hybrid DFT (HSE06) run on O_i near the SiO2/4H-SiC(1-100) interface, located 0.1 Å inside the amorphous SiO2 layer from interface 2, coordinated by 1 C + 2 Si at charge +2 and by 2 Si at charge -2 (remark: one site in one model; one charge is only metastable; its rebonding leaves an atom further out short of a bond; its depth differs with its charge; this method missed its lab check) finished: transition level above valence band of 4H-SiC (0/-1) = 3.42 eV, transition level below conduction band of 4H-SiC (0/-1) = -0.28 eV, transition level above valence band of amorphous SiO2 (0/-1) = 5.91 eV, transition level below conduction band of amorphous SiO2 (0/-1) = 1.56 eV